bismuth selenide in C2/m, under 3 GPa pressure / HSE06+D3 / longest Bi bond length in the first coordination shell: 3.036 Å / volumetric change: -11.06 %
Ag2InBi3 in Amm2, biaxial ε∥ = +1%, (001) plane / r2SCAN / longest Bi bond length in the first coordination shell: 3.588 Å
Ge2Bi2Te5 in Cm, +0.8% biaxial strain in the (100) plane / HSE06 / longest Bi bond length in the first coordination shell: 3.420 Å / out-of-plane strain ε⊥ for the (100) orientation: -0.327 %
CuBiO2 in P21/m, biaxial ε∥ = -0.75%, (001) plane / PBEsol / longest Bi bond length in the first coordination shell: 2.666 Å / out-of-plane strain ε⊥ for the (001) orientation: 1.037 %
Li6TaBiO8 in Fmm2, uniaxial [010] strain of -2% / HSE06 / longest Bi bond length in the first coordination shell: 2.187 Å / average transverse strain: 0.489 %